Simulation summary

Task: estimate the PET-OMat-S (machine-learned potential) result for SnTaTi$_2$ (P4/mmm, no. 123).
Answer: formation energy -0.26 eV/atom

Q: What does r2SCAN give for Ba$_5$Ca (P4/mmm, no. 123)?
A: The formation energy is 0.02 eV/atom.